Simulation summary

## SnSi₃Ge₄ [P3m1]
MS-PBEl results
density of electronic states g(E) within roughly 0.2 eV on either side of the Fermi level: 0.078 states/eV per atom

## La4PAsSb2 [P2/m], +0.5% uniaxial strain along [001]
rev-vdW-DF2 results
density of electronic states g(E) within roughly 0.2 eV on either side of the Fermi level: 0.140 states/eV per atom

## TlLu₃C [Pm-3m]
rev-vdW-DF2 results
density of electronic states g(E) within roughly 0.2 eV on either side of the Fermi level: 0.114 states/eV per atom

## Ga₂ZnRu₃ [P4/mmm]
SCAN results
density of electronic states g(E) within roughly 0.2 eV on either side of the Fermi level: 1.023 states/eV per atom

## MgY3N [Pm-3m], -1.5% biaxial strain in the (001) plane
optB86b-vdW results
remark: doubtful: the average over energy may be far from the value at the Fermi level itself, and can even change the other way
density of electronic states g(E) within roughly 0.2 eV on either side of the Fermi level: 1.008 states/eV per atom

## Ga₂ZnZr [P4/mmm], at 1.5 GPa
HISS results
density of electronic states g(E) within roughly 0.2 eV on either side of the Fermi level: 0.202 states/eV per atom
mean magnitude of the group velocity on the Fermi surface: 10.46 10⁵ m/s

## WTa₅ [P4/mmm]
r2SCAN results
density of electronic states g(E) within roughly 0.2 eV on either side of the Fermi level: 1.069 states/eV per atom

## CoB [Pnma]
PBEsol results
density of electronic states g(E) within roughly 0.2 eV on either side of the Fermi level: 0.194 states/eV per atom
relative energy vs. the Cmcm polymorph: -26.22 meV/atom